Calculations on a two-atom system of uncharged P and Ga in free space (lowest electronic state found, relative to the separate atoms) with scalar-relativistic r²SCAN (remark: not checked against measurements) yield an interaction energy ΔE$_{int}$ at 1.1 Å of 42.57 eV, an interaction energy ΔE$_{int}$ at 1.2 Å of 27.50 eV, an interaction energy ΔE$_{int}$ at 1.3 Å of 17.35 eV, an interaction energy ΔE$_{int}$ at 1.4 Å of 10.44 eV, an interaction energy ΔE$_{int}$ at 1.5 Å of 5.796 eV and an interaction energy ΔE$_{int}$ at 1.6 Å of 2.742 eV.
Calculations on a two-atom system of uncharged Tc and Ag in free space (lowest electronic state found, relative to the separate atoms) with scalar-relativistic MP2 (remark: not checked against measurements; less sure, as one determinant describes the pair poorly) yield an interaction energy ΔE$_{int}$ at 0.45 Å of 3953.4 eV, an interaction energy ΔE$_{int}$ at 1.4 Å of 34.83 eV, an interaction energy ΔE$_{int}$ at 1.6 Å of 14.99 eV and an interaction energy ΔE$_{int}$ at 2.4 Å of -1.073 eV.
With scalar-relativistic Hartree-Fock, we obtain for a two-atom system of uncharged I and Ir in free space (lowest electronic state found, relative to the separate atoms) (remark: not checked against measurements; lacks spin-orbit coupling, which matters here) an interaction energy ΔE$_{int}$ at 1.2 Å of 141.1 eV, an interaction energy ΔE$_{int}$ at 1.3 Å of 92.29 eV, an interaction energy ΔE$_{int}$ at 1.4 Å of 59.58 eV, an interaction energy ΔE$_{int}$ at 1.5 Å of 38.38 eV, an interaction energy ΔE$_{int}$ at 1.6 Å of 24.53 eV and an interaction energy ΔE$_{int}$ at 1.8 Å of 9.488 eV.
Calculations on a two-atom system of uncharged Fe and In in free space (lowest electronic state found, relative to the separate atoms) with scalar-relativistic CCSD(T) (remark: not checked against measurements) yield an interaction energy ΔE$_{int}$ at 2.2 Å of -0.009 eV and an interaction energy ΔE$_{int}$ at 2.4 Å of -0.583 eV.
With scalar-relativistic Hartree-Fock, we obtain for a two-atom system of uncharged Al and Te in free space (lowest electronic state found, relative to the separate atoms) (remark: not checked against measurements) an interaction energy ΔE$_{int}$ at 1.1 Å of 78.16 eV, an interaction energy ΔE$_{int}$ at 1.2 Å of 53.47 eV, an interaction energy ΔE$_{int}$ at 1.3 Å of 36.95 eV, an interaction energy ΔE$_{int}$ at 1.4 Å of 25.37 eV, an interaction energy ΔE$_{int}$ at 1.5 Å of 17.00 eV and an interaction energy ΔE$_{int}$ at 1.6 Å of 10.90 eV.
Calculations on a two-atom system of uncharged Cl and Ge in free space (lowest electronic state found, relative to the separate atoms) with scalar-relativistic Hartree-Fock (remark: not checked against measurements) yield an interaction energy ΔE$_{int}$ at 1.1 Å of 60.02 eV, an interaction energy ΔE$_{int}$ at 1.2 Å of 38.97 eV, an interaction energy ΔE$_{int}$ at 1.3 Å of 24.44 eV, an interaction energy ΔE$_{int}$ at 1.4 Å of 14.58 eV, an interaction energy ΔE$_{int}$ at 1.5 Å of 8.005 eV and an interaction energy ΔE$_{int}$ at 1.6 Å of 3.702 eV.
Calculations on a two-atom system of uncharged Cu and Cs in free space (lowest electronic state found, relative to the separate atoms) with scalar-relativistic PBE0 (remark: not checked against measurements) yield an interaction energy ΔE$_{int}$ at 2.4 Å of -0.780 eV.
Calculations on an isolated pair of neutral Ge and Xe atoms (lowest electronic state found, relative to the separate atoms) with scalar-relativistic ωB97M-V (remark: not checked against measurements) yield an interaction energy ΔE$_{int}$ at 0.3 Å of 10213.3 eV, an interaction energy ΔE$_{int}$ at 0.35 Å of 6919.8 eV, an interaction energy ΔE$_{int}$ at 0.4 Å of 4855.8 eV, an interaction energy ΔE$_{int}$ at 0.45 Å of 3416.4 eV, an interaction energy ΔE$_{int}$ at 0.5 Å of 2470.1 eV and an interaction energy ΔE$_{int}$ at 0.6 Å of 1396.7 eV.
With scalar-relativistic ωB97M-V, we obtain for a two-atom system of uncharged Co and Nb in free space (lowest electronic state found, relative to the separate atoms) (remark: not checked against measurements) an interaction energy ΔE$_{int}$ at 2 Å of -0.920 eV.
Calculations on an isolated pair of neutral Be and Hf atoms (lowest electronic state found, relative to the separate atoms) with scalar-relativistic MP2 (remark: not checked against measurements) yield an interaction energy ΔE$_{int}$ at 0.15 Å of 8585.1 eV, an interaction energy ΔE$_{int}$ at 0.2 Å of 4735.1 eV, an interaction energy ΔE$_{int}$ at 0.25 Å of 2863.3 eV, an interaction energy ΔE$_{int}$ at 0.3 Å of 1861.1 eV, an interaction energy ΔE$_{int}$ at 0.35 Å of 1266.4 eV and an interaction energy ΔE$_{int}$ at 0.4 Å of 884.6 eV.
With scalar-relativistic Hartree-Fock, we obtain for a two-atom system of uncharged He and Br in free space (lowest electronic state found, relative to the separate atoms) (remark: not checked against measurements) an interaction energy ΔE$_{int}$ at 0.7 Å of 63.21 eV, an interaction energy ΔE$_{int}$ at 0.8 Å of 39.36 eV, an interaction energy ΔE$_{int}$ at 0.9 Å of 25.87 eV, an interaction energy ΔE$_{int}$ at 1 Å of 17.93 eV, an interaction energy ΔE$_{int}$ at 1.1 Å of 12.69 eV and an interaction energy ΔE$_{int}$ at 1.2 Å of 9.123 eV.
With scalar-relativistic ωB97M-V, we obtain for a two-atom system of uncharged H and Fe in free space (lowest electronic state found, relative to the separate atoms) (remark: not checked against measurements) an interaction energy ΔE$_{int}$ at 0.6 Å of 33.36 eV, an interaction energy ΔE$_{int}$ at 0.7 Å of 18.76 eV, an interaction energy ΔE$_{int}$ at 0.8 Å of 10.45 eV, an interaction energy ΔE$_{int}$ at 0.9 Å of 5.417 eV, an interaction energy ΔE$_{int}$ at 1 Å of 2.286 eV and an interaction energy ΔE$_{int}$ at 1.1 Å of 0.338 eV.
Calculations on a two-atom system of uncharged He and Be in free space (lowest electronic state found, relative to the separate atoms) with scalar-relativistic MP2 (remark: not checked against measurements) yield an interaction energy ΔE$_{int}$ at 0.05 Å of 1801.7 eV, an interaction energy ΔE$_{int}$ at 0.07 Å of 1173.6 eV, an interaction energy ΔE$_{int}$ at 0.1 Å of 724.3 eV, an interaction energy ΔE$_{int}$ at 0.125 Å of 528.0 eV, an interaction energy ΔE$_{int}$ at 0.15 Å of 404.2 eV and an interaction energy ΔE$_{int}$ at 0.2 Å of 260.9 eV.
With scalar-relativistic PBE0, we obtain for a two-atom system of uncharged Os and Pb in free space (lowest electronic state found, relative to the separate atoms) (remark: not checked against measurements; lacks spin-orbit coupling, which matters here) an interaction energy ΔE$_{int}$ at 2 Å of 1.669 eV, an interaction energy ΔE$_{int}$ at 2.2 Å of -1.644 eV and an interaction energy ΔE$_{int}$ at 2.4 Å of -2.664 eV.
Calculations on a two-atom system of uncharged K and Ag in free space (lowest electronic state found, relative to the separate atoms) with scalar-relativistic ωB97M-V (remark: not checked against measurements) yield an interaction energy ΔE$_{int}$ at 0.25 Å of 9338.4 eV, an interaction energy ΔE$_{int}$ at 0.3 Å of 6236.3 eV, an interaction energy ΔE$_{int}$ at 0.35 Å of 4234.1 eV, an interaction energy ΔE$_{int}$ at 0.4 Å of 2958.8 eV, an interaction energy ΔE$_{int}$ at 0.45 Å of 2138.7 eV and an interaction energy ΔE$_{int}$ at 0.5 Å of 1586.5 eV.
With scalar-relativistic ωB97M-V, we obtain for a two-atom system of uncharged Na and Sr in free space (lowest electronic state found, relative to the separate atoms) (remark: not checked against measurements) an interaction energy ΔE$_{int}$ at 1.8 Å of 6.662 eV, an interaction energy ΔE$_{int}$ at 2 Å of 4.200 eV, an interaction energy ΔE$_{int}$ at 2.2 Å of 2.750 eV, an interaction energy ΔE$_{int}$ at 2.4 Å of 1.762 eV, an interaction energy ΔE$_{int}$ at 2.6 Å of 1.056 eV and an interaction energy ΔE$_{int}$ at 2.8 Å of 0.562 eV.
With scalar-relativistic MP2, we obtain for a two-atom system of uncharged O and Ir in free space (lowest electronic state found, relative to the separate atoms) (remark: not checked against measurements; lacks spin-orbit coupling, which matters here) an interaction energy ΔE$_{int}$ at 0.8 Å of 150.3 eV, an interaction energy ΔE$_{int}$ at 0.9 Å of 84.00 eV, an interaction energy ΔE$_{int}$ at 1 Å of 46.11 eV, an interaction energy ΔE$_{int}$ at 1.1 Å of 23.57 eV, an interaction energy ΔE$_{int}$ at 1.2 Å of 9.996 eV and an interaction energy ΔE$_{int}$ at 1.3 Å of 2.013 eV.
With scalar-relativistic PBE0, we obtain for a two-atom system of uncharged F and Sc in free space (lowest electronic state found, relative to the separate atoms) (remark: not checked against measurements) an interaction energy ΔE$_{int}$ at 0.9 Å of 47.33 eV, an interaction energy ΔE$_{int}$ at 1 Å of 27.99 eV, an interaction energy ΔE$_{int}$ at 1.1 Å of 15.44 eV, an interaction energy ΔE$_{int}$ at 1.2 Å of 6.994 eV, an interaction energy ΔE$_{int}$ at 1.3 Å of 1.378 eV and an interaction energy ΔE$_{int}$ at 1.4 Å of -2.189 eV.
With scalar-relativistic Hartree-Fock, we obtain for a two-atom system of uncharged Zn and Sr in free space (lowest electronic state found, relative to the separate atoms) (remark: not checked against measurements) an interaction energy ΔE$_{int}$ at 0.25 Å of 11535.2 eV, an interaction energy ΔE$_{int}$ at 0.3 Å of 7448.7 eV, an interaction energy ΔE$_{int}$ at 0.35 Å of 4975.4 eV, an interaction energy ΔE$_{int}$ at 0.4 Å of 3483.5 eV, an interaction energy ΔE$_{int}$ at 0.45 Å of 2487.3 eV and an interaction energy ΔE$_{int}$ at 0.5 Å of 1816.1 eV.
With scalar-relativistic CCSD(T), we obtain for a two-atom system of uncharged S and Sc in free space (lowest electronic state found, relative to the separate atoms) (remark: not checked against measurements; less sure, as one determinant describes the pair poorly) an interaction energy ΔE$_{int}$ at 1.1 Å of 48.30 eV and an interaction energy ΔE$_{int}$ at 1.4 Å of 12.28 eV.
With scalar-relativistic r²SCAN, we obtain for an isolated pair of neutral H and Bi atoms (lowest electronic state found, relative to the separate atoms) (remark: not checked against measurements) an interaction energy ΔE$_{int}$ at 0.3 Å of 568.6 eV, an interaction energy ΔE$_{int}$ at 0.35 Å of 395.2 eV, an interaction energy ΔE$_{int}$ at 0.4 Å of 281.6 eV and an interaction energy ΔE$_{int}$ at 0.45 Å of 204.7 eV.
With scalar-relativistic MP2, we obtain for a two-atom system of uncharged Ni and Bi in free space (lowest electronic state found, relative to the separate atoms) (remark: not checked against measurements; lacks spin-orbit coupling, which matters here; far from CCSD(T), as second order isn't enough) an interaction energy ΔE$_{int}$ at 1.5 Å of 17.20 eV, an interaction energy ΔE$_{int}$ at 1.6 Å of 9.074 eV and an interaction energy ΔE$_{int}$ at 1.8 Å of 0.574 eV.
Calculations on a two-atom system of uncharged Co and Cd in free space (lowest electronic state found, relative to the separate atoms) with scalar-relativistic r²SCAN (remark: not checked against measurements) yield an interaction energy ΔE$_{int}$ at 0.7 Å of 594.2 eV, an interaction energy ΔE$_{int}$ at 0.8 Å of 355.5 eV and an interaction energy ΔE$_{int}$ at 0.9 Å of 223.7 eV.
With scalar-relativistic LDA, we obtain for a two-atom system of uncharged Ca and Sr in free space (lowest electronic state found, relative to the separate atoms) (remark: not checked against measurements) an interaction energy ΔE$_{int}$ at 2 Å of 4.788 eV, an interaction energy ΔE$_{int}$ at 2.2 Å of 2.914 eV, an interaction energy ΔE$_{int}$ at 2.4 Å of 1.967 eV, an interaction energy ΔE$_{int}$ at 2.6 Å of 1.446 eV, an interaction energy ΔE$_{int}$ at 2.8 Å of 1.084 eV and an interaction energy ΔE$_{int}$ at 3 Å of 0.701 eV.
With scalar-relativistic PBE0, we obtain for a two-atom system of uncharged Ne and Al in free space (lowest electronic state found, relative to the separate atoms) (remark: not checked against measurements; the basis may hold a barely bound electron too tightly) an interaction energy ΔE$_{int}$ at 0.125 Å of 6872.1 eV.
Calculations on a two-atom system of uncharged F and S in free space (lowest electronic state found, relative to the separate atoms) with scalar-relativistic MP2 (remark: not checked against measurements) yield an interaction energy ΔE$_{int}$ at 0.8 Å of 71.40 eV, an interaction energy ΔE$_{int}$ at 0.9 Å of 37.46 eV, an interaction energy ΔE$_{int}$ at 1 Å of 18.52 eV, an interaction energy ΔE$_{int}$ at 1.1 Å of 7.902 eV, an interaction energy ΔE$_{int}$ at 1.2 Å of 1.989 eV and an interaction energy ΔE$_{int}$ at 1.3 Å of -1.225 eV.
With scalar-relativistic CCSD(T), we obtain for a two-atom system of uncharged N and Ar in free space (lowest electronic state found, relative to the separate atoms) (remark: not checked against measurements) an interaction energy ΔE$_{int}$ at 1.4 Å of 5.594 eV, an interaction energy ΔE$_{int}$ at 1.5 Å of 4.486 eV, an interaction energy ΔE$_{int}$ at 1.6 Å of 3.817 eV, an interaction energy ΔE$_{int}$ at 1.8 Å of 3.161 eV, an interaction energy ΔE$_{int}$ at 2 Å of 1.722 eV and an interaction energy ΔE$_{int}$ at 2.2 Å of 0.874 eV.
Calculations on a two-atom system of uncharged Cl and Cr in free space (lowest electronic state found, relative to the separate atoms) with scalar-relativistic ωB97M-V (remark: not checked against measurements) yield an interaction energy ΔE$_{int}$ at 0.2 Å of 7853.9 eV, an interaction energy ΔE$_{int}$ at 0.25 Å of 5007.2 eV, an interaction energy ΔE$_{int}$ at 0.3 Å of 3283.6 eV, an interaction energy ΔE$_{int}$ at 0.35 Å of 2239.5 eV, an interaction energy ΔE$_{int}$ at 0.4 Å of 1576.2 eV and an interaction energy ΔE$_{int}$ at 0.45 Å of 1137.4 eV.
With scalar-relativistic Hartree-Fock, we obtain for a two-atom system of uncharged La and Pt in free space (lowest electronic state found, relative to the separate atoms) (remark: not checked against measurements) an interaction energy ΔE$_{int}$ at 0.4 Å of 9175.7 eV, an interaction energy ΔE$_{int}$ at 0.45 Å of 6413.7 eV, an interaction energy ΔE$_{int}$ at 0.5 Å of 4635.2 eV, an interaction energy ΔE$_{int}$ at 0.6 Å of 2569.2 eV, an interaction energy ΔE$_{int}$ at 0.7 Å of 1478.3 eV and an interaction energy ΔE$_{int}$ at 0.8 Å of 889.9 eV.
Calculations on a system of two uncharged K atoms in free space (lowest electronic state found, relative to the separate atoms) with scalar-relativistic MP2 (remark: not checked against measurements) yield an interaction energy ΔE$_{int}$ at 0.5 Å of 843.2 eV, an interaction energy ΔE$_{int}$ at 0.6 Å of 518.4 eV, an interaction energy ΔE$_{int}$ at 0.7 Å of 338.3 eV, an interaction energy ΔE$_{int}$ at 0.8 Å of 219.9 eV, an interaction energy ΔE$_{int}$ at 0.9 Å of 142.9 eV and an interaction energy ΔE$_{int}$ at 1 Å of 97.12 eV.
With scalar-relativistic MP2, we obtain for an isolated pair of neutral Cr and La atoms (lowest electronic state found, relative to the separate atoms) (remark: not checked against measurements; far from CCSD(T), as second order isn't enough) an interaction energy ΔE$_{int}$ at 1.3 Å of 32.30 eV, an interaction energy ΔE$_{int}$ at 1.4 Å of 18.50 eV and an interaction energy ΔE$_{int}$ at 1.5 Å of 8.620 eV.
Calculations on a two-atom system of uncharged Cl and W in free space (lowest electronic state found, relative to the separate atoms) with scalar-relativistic MP2 (remark: not checked against measurements; lacks spin-orbit coupling, which matters here) yield an interaction energy ΔE$_{int}$ at 1 Å of 129.5 eV, an interaction energy ΔE$_{int}$ at 1.1 Å of 82.37 eV, an interaction energy ΔE$_{int}$ at 1.2 Å of 52.01 eV, an interaction energy ΔE$_{int}$ at 1.3 Å of 32.19 eV, an interaction energy ΔE$_{int}$ at 1.4 Å of 19.35 eV and an interaction energy ΔE$_{int}$ at 1.5 Å of 10.83 eV.